Calculated properties

When an O atom (bonded to 1 Ga and 3 Zn; 3.07 Å from the defect) at an O vacancy (charge 0; the missing O was bonded to 1 Ga and 3 Zn; nearest metals Zn at 1.5 Å, Zn at 1.6 Å, Zn at 1.6 Å, Ga at 2.6 Å and Zn at 3.2 Å) in a-Ga-Zn-O (cation ratio Ga:Zn = 1:5) is calculated with DFT (r2SCAN) (remark: not checked against measurements; a learned potential made the glass; with the core hole its sign may differ), the initial-state O 1s core-level shift (CLS) from the mean O binding energy in the defect-free film is -0.39 eV and the initial-state O 1s core-level shift (CLS) from the same atom's binding energy in the pristine structure is -0.18 eV.
We ran a mean-field microkinetic model on optB88-vdW//rev-vdW-DF2 (worse than guessing on published processes) on thermal ALD of Ni on Ni(111) using Ni(EtCp)2 followed by N2O (doses: 10 Pa for 2 s then 100 Pa for 10 s, with 5 s purges) (remark: this model missed its lab check; the model has no sink for the precursor's carbon, so any that stays limits growth) and found that its lower limit of the ALD temperature window (scanned from 50 to 400 °C) is 275 °C.
We ran hybrid DFT (HSE06) on interstitial C near the interface of SiO2 on the polar faces of 4H-SiC (model 3) (0.6 Å into the amorphous SiO2 from interface 2, the C face, (000-1), of 4H-SiC against SiO2, bonded to 1 C + 1 O at charge +2, bonded to 1 C + 1 H + 1 O + 1 Si at charge -2) (remark: one site in one model; one charge is only metastable; includes a wider rearrangement of the stack; a charge may be bound only by the small cell; this method missed its lab check) and found that its E_vert(-1 → 0) − EV in 4H-SiC is 3.11 eV, its reorganization energy in the final charge state, q = -1 → 0 is 0.61 eV and its ΔQ (0/-1) is 1.6 amu^½ Å.
We ran ωB97M-V//r²SCAN+rVV10 on the reaction O-H* + ZrBr4 → O-ZrBr3* + HBr (first ligand exchange) on hydroxylated m-ZrO2(-111) (4.5 bridging OH nm⁻²) (slab model with a 1.33 nm² lateral cell) (remark: not checked against measurements) and found that its reactant adsorption energy (negative if bound) is -3.43 eV, its reaction energy from separated reactants to separated products is -2.23 eV, its reaction energy from separated reactants to adsorbed products, before desorption is -2.92 eV and its energy cost of desorbing the gaseous product from the surface is 0.69 eV.
We ran r²SCAN molecular dynamics on one impact of a neutral 5 eV H atom on clean TiN(100) (0° incidence (along the surface normal), flight line 1.08 Å from N at the top and 1.12 Å from Ti 0.2 Å beneath the top, slab temperature 0 K, depth = distance below the highest host atom, negative if above) (remark: the total energy wasn't well conserved; one trajectory, not a mean; leaves out the loss to the electrons, which may be larger) and found that its kinetic energy of the target slab 71.2 fs into the simulation is 0.88 eV.
We ran PBE0-D3(BJ)//ωB97X-D3(BJ) (ωB97X-V for some structures) on the metathesis reaction Co(CH2CHCH2)(CO)3 + SiCl4 → CoCl(CO)3 + SiCl3CH2CHCH2 in the gas phase (remark: not checked against measurements) and found that its ΔHTS (298 K, singlet, step 2 of 2, vs. separated reactants) is 175.7 kJ/mol.
We ran TASK on O vacancy with added N near the amorphous HfO2/amorphous InGa3Zn2O8 interface (d_int = 5.8 Å (in a-HfO2, from interface #1)) (remark: one site in one model; a metastable level in HSE06; the defect moves or rebonds away from this site; includes a wider rearrangement of the stack; the same calculation in HSE06 missed its lab check) and found that its Et − Ev (+3/+2), a-InGa3Zn2O8 is 1.62 eV, its Et − Ev (+2/+1), a-InGa3Zn2O8 is 2.20 eV and its Et − Ev (+1/0), a-InGa3Zn2O8 is 1.50 eV.
We ran r²SCAN ΔSCF on r²SCAN+rVV10 geometries on an O atom (in C2HF3O2; bonded to H and C; donating an H bond to O) of reacted CF3COOH (turned into C3H4F3O2 (with CH3 from the slab, on Si)) on amorphous SiO2 slab with 2.1 –OSiMe3/nm² and 2.1 OH/nm² on its surface (surface coverage 0.69 nm⁻²) (remark: its lab check passed, but had no case like this; one small patch, and a learned potential made the glass; the surface is metastable, as it has a lower form; other products may be lower) and found that its BE(O 1s) relative to E_vac of the surface prior to adsorption (single-line experimental calibration) is 537.94 eV, its O 1s binding energy shift relative to the substrate peak is 0.36 eV, its initial-state term of ΔEB(O 1s) relative to the substrate line is -0.08 eV and its O 1s final-state shift vs. the substrate line is 0.44 eV.
We ran DFT (PBEsol) on the Vac(Sc)–Zr(Sc) pair in cubic scandium(III) oxide (in the lowest-energy configuration along its migration path) (remark: a rival form or path lies close; not checked against measurements) and found that its relaxation volume in charge state -2 with the Fermi level at the valence band maximum is 8.6 Å^3 and its defect relaxation volume in charge state -2 at EF = E_CBM is 6.7 Å^3.
We ran BEEF-vdW on rev-vdW-DF2 geometries on an ordered monolayer of the alkyne C12H5F17 (R-C≡CH → RCC* + ½ H2, R = 1H,1H,2H,2H-perfluorodecyl) on pristine RuAl(110) (surface density 2.28 molecules per nm², 2 in each cell) (remark: this kind of calculation missed its lab check; r2SCAN+rVV10's magnetism here may be an artefact; such changes were mostly too negative) and found that its ΔWF upon coating is 0.05 eV.
When the gas-phase abstraction Co(Me-amd)2 + H → Co(CH3NC(CH2)NCH3)(Me-amd) + H2 (Me-amd: N,N'-dimethylacetamidinate) is calculated with ωB97X-D3(BJ), the r(C–H) of the reacting bond in the first reactant is 1.10 Å, the Mayer bond order of the first reactant's reacting carbon–hydrogen bond is 0.94, the Hirshfeld charge of Co in the first reactant is 0.37 e and the net atomic charge on the first reactant's reaction-site C from Hirshfeld population analysis is -0.11 e.
When a gain peak (mostly the antisymmetric C-H stretch of CH3 bonded to C) in the infrared difference spectrum (after less before, reacting groups only, field normal to the surface, 20 cm-1 line width) of the step Ru(EtCp)2 → C14H17Ru* + H* (Ru(EtCp)2 dissociates at a C-H bond of an ethyl's CH3) on Ir(111), with a quarter layer of O in fcc hollows (2×2) (computational cell 1.0 nm² in area) is calculated with r²SCAN+rVV10 (remark: such values missed their lab check in r2SCAN+rVV10; the product may have lower forms), the harmonic frequency is 3077 1/cm.
When Pd(Zn) in cubic zinc telluride is calculated with r²SCAN+rVV10 with HSE06 band edges, the highest stable charge state is 1 e and the q_min (lowest stable charge state) is -2 e.
We ran RPBE on r²SCAN geometries on Cd diffusion via vacancies in cubic niobium metal (Nb) (Im-3m) (replacing niobium, with a niobium-site vacancy as its partner) (remark: the same calculation in r2SCAN missed its lab check on differences between solutes) and found that its Ea for diffusion, equilibrium cv is 3.04 eV and its Ea for diffusion at constant cv is 0.42 eV.
When the aqueous reaction H2O + Si(SiH3)3(NHSiH3) → SiH3(NH2) + Si(OH)(SiH3)3 (undissociated molecules at 1 mol/L in pure water, no explicit solvent) is calculated with ωB97M-V/SMD//B3LYP-D4 (remark: checked against only a few measurements), the reaction free energy at 25 °C is -26.6 kJ/mol and the Eel(products) − Eel(reactants) is -10.0 kJ/mol.
We ran DD-PBE0 on Cl on O's site in amorphous In-Ga-Zn oxide (In:Ga:Zn = 1:4:1) (at an O site originally bonded to Ga at 1.83 Å, Ga at 1.92 Å, Ga at 2.15 Å) (remark: a learned potential made the glass; not checked against measurements; one site in one model) and found that its Fermi level, counted upwards from the conduction band minimum, at which the ion takes two electrons and parts into a neutral O vacancy and a distant ion (charge +1) is -0.05 eV.